Calculated properties

| crystal | space group | theory | remark | formation enthalpy [eV per atom] | experiment |
|---|---|---|---|---|---|
| Pb3O4 | P42/mbc | DFT (PBEsol) | - | -1.10 | formation enthalpy = -171.7 kcal/mol (red lead, 298 K) |
| Rb2Li4Br5Cl | C2 | HSE06 hybrid DFT | - | -1.82 | - |
| Sn5CdTe6 | C2/m | BEEF-vdW | doubtful: it includes the strain energy of another functional's geometry | -0.28 | - |
| ordered K1.25Li0.75O | P-43m | LAK | doubtful: it includes the strain energy of another functional's geometry | -1.20 | - |
| YNbO4 | I41/amd | BEEF-vdW | doubtful: it includes the strain energy of another functional's geometry | -3.19 | - |
| Ga5AlN3As3 | P31m | GAM | doubtful: it includes the strain energy of another functional's geometry | 0.12 | - |
| Co3Si2Ge | P-3m1 | MS2 | doubtful: it includes the strain energy of another functional's geometry | -0.30 | - |
| AlBiS2 | P2/c | PET-OMat-S (machine-learned potential) | - | -0.74 | - |
| ordered Ba0.75Sr0.25Se0.25Te0.75 | Amm2 | HSE06 hybrid DFT | - | -2.06 | - |
| Fe2Ni3Cu | P4/mmm | HSE06 hybrid DFT | doubtful: it includes the strain energy of another functional's geometry | -0.08 | - |
| Ba2Mg2PbGe | Imma | r2SCAN meta-GGA | - | -0.63 | - |
| Ru4CoAu4 | I4/mmm | HSE06 hybrid DFT | doubtful | 0.23 | - |
| Nb12Cu3Pb | Fm-3 | PET-MAD-S 1.6 (machine-learned potential) | - | 0.09 | - |
| AgZnVO4 | I-4 | r2SCAN meta-GGA | - | -1.79 | - |
| NiPtS2 | I4122 | DFT-LDA | doubtful: it includes the strain energy of another functional's geometry | -0.48 | - |
| SnCd2HgS4 | I-4 | DFT-LDA | - | -0.48 | - |
| Sr3PtAlIn2Sn2 | Amm2 | r2SCAN meta-GGA | - | -0.69 | - |
| V3Cr4 | R3m | HSE06 hybrid DFT | doubtful: it includes the strain energy of another functional's geometry | 0.51 | - |
| MgZnAg4Si2S8 | Amm2 | r2SCAN meta-GGA | - | -0.68 | - |
| Pt2Ag3 | R-3m | PET-MAD-S 1.6 (machine-learned potential) | - | -0.04 | - |
| Co6Ni7Cu | P3m1 | DFT (PBEsol) | - | 0.01 | - |
| Ti4AuAsN2 | P-6m2 | HSE06 hybrid DFT | doubtful: it includes the strain energy of another functional's geometry | -1.27 | - |
| La4AgAl | P4/mmm | GAM | doubtful: it includes the strain energy of another functional's geometry | -0.05 | - |
| Ga3Bi2SbSe6Te3 | P31m | PET-OMAD-S (machine-learned potential) | doubtful: it includes the strain energy of another functional's geometry | -0.29 | - |
| SrZrPt2 | P4/mmm | rMS-RPBEl | doubtful: it includes the strain energy of another functional's geometry | -0.87 | - |
| ordered Sn0.5Si0.25Ge0.25SSe | P-1 | rev-vdW-DF2 | - | -0.34 | - |
| RbKScSbTe4 | P2/m | BLYP | doubtful: it includes the strain energy of another functional's geometry | -0.91 | - |
| BaZnGe3 | I4mm | r2SCAN meta-GGA | - | -0.35 | - |
| Co2Pd3Mn4 | C2/m | DFT (PBEsol) | - | 0.11 | - |
| Pd6CuAg3Sb2 | Cm | HSE06 hybrid DFT | doubtful: it relaxed to a cell whose proportions differ from the given one's by over 8% | -0.36 | - |
| Co3Zn | P4/mmm | PET-OMat-S (machine-learned potential) | - | 0.01 | - |
| CoPt6Ni5 | Cmmm | DFT (PBEsol) | - | -0.09 | - |